{"formula": "hydroxylated (101) face of α-cristobalite SiO2 with 4.9 OH nm⁻² present as single silanols", "case": "band of the symmetric Ru-C stretch of CH bonded to two C and Ru (one mode per cell) at the reacting site after the step O-H* + Ru(EtCp)(dmpd) → O-Ru(EtCp)* + Hdmpd (dmpd = 2,4-dimethylpentadienyl), cell covering 1.6 square nanometres", "xc": "PBEsol", "remark": "such values missed their lab check in r2SCAN+rVV10; the product may have lower forms; less sure, as it couples to atoms that were held", "vibrational frequency in the harmonic approximation [cm⁻¹]": 450}
{"formula": "clean Si(111)-2×2 with adatoms", "case": "band of the umbrella of SiH3 bonded to Si (2 modes per cell) at the reacting site after the step Si2H6(g) → SiH3* + SiH3* (at an adatom and the nearest rest atom (bare Si and bare Si)), cell covering 1.5 square nanometres", "xc": "r2SCAN+rVV10", "remark": "the product may have lower forms", "mean harmonic wavenumber weighted by IR intensity [cm⁻¹]": 862, "harmonic frequency of the deuterated isotopologue (D replacing H) [cm⁻¹]": 640}